Simulation summary

Task: estimate the DFT-PBEsol result for substitutional Al on the Pt site at the 1/2⟨110⟩ 60° dislocation in Pt (Fm-3m) (Burgers vector 1/2⟨110⟩, line along ⟨110⟩, glide plane (111), one defect per 8.3 Å of line).
Answer: nearest-neighbor distance of Al at the dislocation core 2.65 Å, q_Löwdin(Al) at the dislocation core -0.49 e, distance from the dislocation core center to the most stable site 5.3 Å and excess Voronoi volume of its most stable site in the clean dislocation core -1.1 %

Task: estimate the DFT-r2SCAN result for Al substituting for Ge at the Lomer dislocation in Ge (Fd-3m) (Burgers vector 1/2⟨110⟩, line along ⟨110⟩, glide plane (001), core structure: 5/7 ring, one defect per 16.1 Å of line) (remark: the crystal between the cell's cores is strongly sheared).
Answer: d_NN(Al), bulk, q = -1 2.45 Å and net charge on the aluminum atom from Löwdin population analysis, for the bulk defect with total charge -1 0.14 e

Q: What does DFT-r2SCAN give for Al_Si at the C core of the 30° Shockley partial dislocation in C1 Si1 (F-43m) (Burgers vector 1/6⟨112⟩, line along ⟨110⟩, glide plane (111), core structure: glide set, with its core atoms paired along the line, one defect per 12.3 Å of line)?
A: The d_NN(Al), bulk, q = -1 is 1.97 Å and the net charge on the aluminum atom from Löwdin population analysis, for the bulk defect with total charge -1 is 0.82 e.